* PtPd2Ni3Si3(010) surface in Amm2, 15.9 Å film: GGA-PBE surface energy γ 1.65 J m⁻²
* lead chromate (PbCrO4) in P2_1/c, (001)-oriented surface, 3.5 Å film: AM05 (remark: doubtful: it includes the strain energy of another functional's geometry) surface energy γ 0.22 J m⁻²
* rocksalt barium selenide(110) surface in Fm-3m, 11.6 Å film: SCAN (remark: doubtful: it includes the strain energy of another functional's geometry) surface energy γ 0.70 J m⁻²
* NaCl-type calcium selenide(110) surface, 8.3 Å film: MS2 (remark: doubtful: it includes the strain energy of another functional's geometry) surface energy γ 0.86 J m⁻²
* lanthanum copper oxysulfide (LaCuOS) in P-6m2, (11-20)-oriented surface, 8.0 Å film: PBE+U+D3 surface energy γ 0.46 J m⁻²
* MnP-type nickel germanide(001) surface, 11.5 Å film: GGA-PBE (remark: doubtful: it includes the strain energy of another functional's geometry) surface energy γ 1.40 J m⁻²
* LiFeAs in P4/nmm, (100) surface, 5.7 Å film: PET-OMat-S (machine-learned potential) surface energy γ 1.04 J m⁻²
* zinc-blende AlAs in F-43m, (110) surface, 14.1 Å film: MACE-MPA-0 (machine-learned potential) surface energy γ 0.65 J m⁻²
* trigonal iridium ditelluride(10-10) surface, 6.8 Å film: optB88-vdW surface energy γ 0.73 J m⁻²
* Ga3PAsSb(100) surface in Imm2, 4.0 Å film: PET-OMat-S+D3(BJ) (machine-learned potential) surface energy γ 0.66 J m⁻²
* rhombohedral CsGeBr3 in R3m, (11-20) surface, 8.0 Å film: SevenNet-0 (machine-learned potential) surface energy γ 0.03 J m⁻²
* TiCoSi(001) surface in Pnma, 6.9 Å film: GGA-PBE surface energy γ 2.67 J m⁻²